1. TiWO$_{4}$ in Pc: DFT-PBEsol average nearest-neighbor distance around Ti (CN = 7) 2.051 Å
2. HfTiW2O8 in P1: DFT-PBEsol average nearest-neighbor distance around Ti (CN = 7) 2.068 Å